Computed values

one-shot HSE06 on r²SCAN+rVV10 orbitals and geometries run on slab model of the tetragonal HfO2 (112) surface (P42/nmc, free-standing, 12 cation layers), indexed on a 3.6 × 3.6 × 5.2 Å cell, bare, held to its symmetry (remark: not checked against measurements; keeps its phase only while its symmetry is held; the k-mesh can miss a band edge) finished: ionisation energy (mean of both faces) = 6.36 eV, electron affinity (mean of both faces) = 1.23 eV, calculated band gap (counting any surface states) = 5.13 eV
r²SCAN+rVV10 run on free-standing (111) slab of monoclinic (P21/c) ZrO2 with 8 cation layers, in-plane lattice relaxed, with areas as cut, bare (remark: not checked against measurements; the k-mesh can miss a band edge) finished: ionisation energy (mean of both faces) = 7.16 eV, electron affinity (mean of both faces) = 3.04 eV, calculated band gap (counting any surface states) = 4.12 eV
one-shot HSE06 on r²SCAN+rVV10 orbitals and geometries run on a free-standing (101) film of 8 cation layers cut from polar orthorhombic (Pca21) Hf0.5Zr0.5O2, polar axis c, Hf and Zr in alternate planes, with 1 H2O taken up on each face per 37 Å² cell (remark: this method missed its lab check; it may have no barrier to the lower form; sensitive to the arrangement of H; only metastable; the k-mesh can miss a band edge) finished: ionisation energy (from the bulk band edge, polarization's positive face) = 6.73 eV, ionisation energy (from the bulk band edge, polarization's negative face) = 8.63 eV